Simulation summary

Calculations on the Hf-Zr-Ni compound Hf₃Zr₂Ni₂ (C2/m, no. 12) with r2SCAN meta-GGA yield a ρλ figure of merit along the worst transport axis of 25.8 ×10⁻¹⁶ Ω m².
Calculations on Mg2HgZnSe4 (I-42m) with r2SCAN+rVV10 shifted to the HSE06 gap yield a calculated optical absorption onset relative to E_g of 0.03 eV, a photon energy hν at the 10 per micron onset of direct absorption of 3.26 eV, a direct optical absorption coefficient α at λ = 589 nm of 0.00 per μm and an ideal solar cell efficiency for a 0.5 μm thick absorber with direct absorption only of 18.8 %.
Calculations on Cu2FeInTe4 (I-4) with r2SCAN+rVV10 yield an occupation n_3d per Cu atom of 9.8, an occupied Cu 3d band center relative to the valence band maximum of -2.45 eV, an occupation n_3d per Fe atom of 6.4, an occupied Fe 3d band center relative to the valence band maximum of -4.09 eV, an occupation n_5s per In atom of 1.2 and an occupied In 5s band center relative to the valence band maximum of -6.45 eV.
With r2SCAN meta-GGA, we obtain for CaNiAlSi₂ (calcium nickel aluminum silicide) (I-4m2, no. 119) a modulus of the nickel nuclear quadrupole coupling e²Qq/h of 1.93 MHz, a highest-frequency Ni NQR line of 0.964 MHz, an electric field gradient (EFG) V_zz at aluminum nuclei of -0.92 ×10²¹ V/m², an asymmetry parameter η of the Al EFG tensor of 0.00, a modulus of the aluminum nuclear quadrupole coupling e²Qq/h of 3.27 MHz and a highest-frequency Al NQR line of 0.981 MHz.
Calculations on the Mn-Co-Ir compound MnCo₃Ir₁₂ (P4/mmm, no. 123) with r2SCAN meta-GGA yield a shortest Co–Ir distance of 2.67 angstrom, a distance between nearest iridium atoms of 2.67 angstrom and a shortest Mn–Ir distance of 2.68 angstrom.
Calculations on KTlRhF6 (P312) with r2SCAN meta-GGA yield a formation energy per atom of -2.13 eV/atom.
Calculations on the Sc-Pd-Zn compound Sc₂Pd₃Zn₂ (C2/m, no. 12) with r2SCAN meta-GGA yield a Sc 3d contribution to N(E_F) in states per eV per Sc atom of 0.77, a Pd 4d contribution to N(E_F) in states per eV per Pd atom of 0.14 and a Zn 3d contribution to N(E_F) in states per eV per Zn atom of 0.007.
With r2SCAN+rVV10, we obtain for CsTlCdSe₂ (cesium thallium cadmium selenide) (C2/m, no. 12) a ΔE_hull of 32 meV per atom, a cohesion energy of 2.85 eV/atom, a mass density of 5.89 g/cc and a spin-orbit-corrected formation energy per atom of -0.858 eV/atom.
With r2SCAN meta-GGA, we obtain for Hf4NiGa (I422) a reflectivity at 450 nm of 48 %, a reflectivity at 550 nm of 51 %, a reflectivity at 633 nm of 59 % and a reflectivity at 650 nm of 62 %.
With r2SCAN+U, we obtain for Ni2Fe3V(PO4)6 (R3) an effective density of states in the valence band at 300 K of 2.3e+20 cm⁻³, an energy offset ΔE to the next same-spin valence band of 0.04 eV and an energy separation between the spin-up and spin-down valence-band maxima of 0.00 eV.
With HSE06 hybrid DFT, we obtain for LaFeCN (P4/nmm) a calculated VBM–CBM gap of 0.00 eV.
Calculations on Rb₂Ag₂BaCl₆ (rubidium silver barium chloride) (C2/m, no. 12) with r2SCAN+rVV10 yield a calculated VBM–CBM gap of 3.41 eV.
Calculations on Re3B (Cmcm) with r2SCAN meta-GGA yield a DOS at E_F with SOC of 0.56 per eV per atom.
Calculations on tricopper silicide (Pm-3n, no. 223) with r2SCAN meta-GGA yield an interband imaginary permittivity ε″ at 3 eV of 16 and an interband imaginary permittivity ε″ at 5 eV of 6.9.
Calculations on CaTaNb₂O₈ (calcium tantalum niobium oxide) (Cmmm, no. 65) with r2SCAN meta-GGA yield a plasma frequency of 0.22 eV, an rms band velocity at the Fermi level of 1.17 ×10⁵ m/s, a smallest principal plasma frequency of 0.15 eV, a maximum plasma frequency of 0.26 eV, a ρλ product along the best axis of 884 ×10⁻¹⁶ Ω m² and a degree of spin polarization of the current of 100 %.
Calculations on Nb₄SnC₂Sb (P-6m2, no. 187) with r2SCAN meta-GGA yield a K_0 of 172 GPa.
With r2SCAN meta-GGA, we obtain for the Mg-Cu-Ga compound Mg₃Cu₂Ga₉ (Immm, no. 71) a ρλ figure of merit along the worst transport axis of 17.6 ×10⁻¹⁶ Ω m².
Calculations on CaAg₂P₂ (calcium silver phosphide) (I4/mmm, no. 139) with r2SCAN meta-GGA yield an interband imaginary permittivity ε″ at 3 eV of 9.0 and an interband imaginary permittivity ε″ at 5 eV of 10.
Calculations on Hf₂BiP (hafnium bismuth phosphide) (P6₃/mmc, no. 194) with r2SCAN meta-GGA yield a K_0 of 120 GPa.
Calculations on Sr2IrPtSn4 (Amm2) with r2SCAN meta-GGA yield a shortest Ir–Sn distance of 2.75 angstrom, a shortest Pt–Sn distance of 2.78 angstrom, a shortest Sr–Ir distance of 3.22 angstrom and a shortest Sr–Pt distance of 3.23 angstrom.
With r2SCAN meta-GGA, we obtain for TiCoRuZn (F-43m) a real part ε_1 of the complex permittivity for 633 nm light of 7.3 and an optical dielectric constant (imaginary part, 633 nm) of 21.
With r2SCAN meta-GGA, we obtain for the Sc-Au compound ScAu (Pnma, no. 62) a bandwidth of hyperbolic dispersion of 0.00 eV and a mean interband ε″ (800–2500 nm) of 36.
Calculations on BaZrPd₂Sb₂ (barium zirconium palladium antimonide) (P-3m1, no. 164) with r2SCAN+rVV10 yield an average volume per atom of 24.6 A^3/atom.
With r2SCAN meta-GGA, we obtain for the Pu-Ni-Ir compound PuNiIr (Imma, no. 74) an average atomic basin volume of plutonium from Bader analysis of 18.3 Å^3, an average atomic basin volume of nickel from Bader analysis of 12.5 Å^3 and an average atomic basin volume of iridium from Bader analysis of 18.9 Å^3.